Calculated properties

## Sc2Ti4Zn3N3 [C2/c]
r2SCAN meta-GGA results
N 2p electron count per atom (filled states): 4.2
EF-referenced center of mass of the occupied N 2p partial DOS: -5.03 eV

## Li2Tl3Br5 [Immm]
r2SCAN+rVV10 results
calculated direct gap Eg^dir: 2.96 eV
calculated Eg (with SOC): 2.24 eV